When a Hf atom (in C12H33HfN4; bonded to 4 N, and to O of the surface) of reacted Hf(NEtMe)4 (turned into C12H33HfN4 (with H from the slab, on O)) on Si(100)-(2×1), with one OH and one H on each dimer, and every OH on the same side of the row (coverage 0.42 per nm²) is calculated with r2SCAN ΔSCF on r2SCAN+rVV10 geometries (remark: not checked against measurements; other products may be lower; less sure for a transition metal in a compound), the initial-state part of the Hf 4f7/2 shift (relative to Hf bonded to 4 N in gaseous Hf(NEtMe)4) is 0.92 eV.